DFT results

Compound & Symmetry & Theory & Result \\
\hline
trigonal RbCaBiBr$_{6}$ & P312, #149 & r2SCAN+rVV10 & first-order pressure coefficient of the electronic gap -123 meV/GPa; theoretical volumetric deformation potential of the energy gap 1.53 eV; theoretical derivative of the smallest direct gap with respect to ln V 1.45 eV; bulk modulus B 12.4 GPa \\
rhombohedral GaSb & R$\bar{3}$m, #166 & r2SCAN+rVV10 & N(E$_{F}$) with SOC 0.002 per eV per atom \\
rhombohedral Mg$_{2}$AlSbO$_{6}$ & R3, #146 & GW (G0W0@r2SCAN) & theoretical band-gap energy 6.31 eV \\
tetragonal Ti$_{2}$Ta$_{5}$ & I4/mmm, #139 & r2SCAN meta-GGA & ω$_{p}$ 4.89 eV; Fermi velocity v$_{F}$ (rms) 3.56 ×10⁵ m/s; interconnect figure of merit ρλ 7.96 ×10⁻¹⁶ Ω m²; minimum plasma frequency 3.27 eV; largest intraband plasma frequency 5.52 eV; resistivity–mean free path product along the best axis 6.20 ×10⁻¹⁶ Ω m² \\
La2HfIr4Ge3 & P-4m2 & r2SCAN meta-GGA & σ$_{abs}$/V for a small spherical nanoparticle in water at λ = 400–700 nm 11 μm²/μm³; σ$_{abs}$/V for a small spherical nanoparticle in water at λ = 700–1350 nm 6.1 μm²/μm³ \\
CaY3As4 & P2/c & r2SCAN+rVV10 & atomic volume 24.9 Å^3/atom \\
monoclinic Rb$_{3}$K$_{2}$TlF$_{6}$ & C2/m, #12 & r2SCAN meta-GGA & energy above the ground-state hull 13 meV atom⁻¹; cohesive energy E$_{c}$ 3.65 eV atom⁻¹; density ρ 4.29 g/cc; ΔE$_{f}$ with SOC -2.697 eV atom⁻¹ \\
tetragonal Pt$_{9}$InAl$_{2}$ & P4/mmm, #123 & r2SCAN meta-GGA & Pt 5d PDOS at E$_{F}$ (states/eV/Pt atom) 0.75; In 5s PDOS at E$_{F}$ (states/eV/In atom) 0.16; In 5p PDOS at E$_{F}$ (states/eV/In atom) 0.12; Al 3p PDOS at E$_{F}$ (states/eV/Al atom) 0.12 \\
Zr3MnN & Cmcm & r2SCAN meta-GGA & net magnetization 0.00 μB/atom \\
tetragonal SrCu$_{8}$As$_{4}$ & I4/m, #87 & r2SCAN meta-GGA & density of states at the Fermi level 0.28 per eV per atom \\
monoclinic HfZr$_{2}$Ni$_{4}$As$_{4}$ & Pm, #6 & r2SCAN meta-GGA & density of states at the Fermi level 0.18 per eV per atom \\
tetragonal K$_{3}$MoH$_{8}$ & I$\bar{4}$2m, #121 & r2SCAN meta-GGA & net magnetization 0.00 μB/atom \\
monoclinic Ca$_{3}$In$_{2}$Ga$_{2}$ & C2/m, #12 & r2SCAN meta-GGA & bulk modulus K 42 GPa \\
Ba3PtAu & Cmmm & r2SCAN meta-GGA & bulk resistivity times mean free path along the axis where the product is largest 45.6 ×10⁻¹⁶ Ω m² \\
trigonal Ra$_{3}$CoNb$_{2}$O$_{9}$ & P$\bar{3}$m1, #164 & r2SCAN+U shifted to the HSE06 gap & long-wavelength refractive index 2.18; ε$_{∞}$ 4.76; refractive index n (λ = 589 nm) 2.25; long-wavelength Δn 0.022; birefringence (λ = 589 nm) 0.025; Abbe coefficient 24 \\
orthorhombic Ba$_{2}$ScInS$_{5}$ & Cmc2$_{1}$, #36 & HSE06 hybrid DFT & theoretical minimum direct band gap 2.92 eV; theoretical E$_{g}$^SOC 2.80 eV \\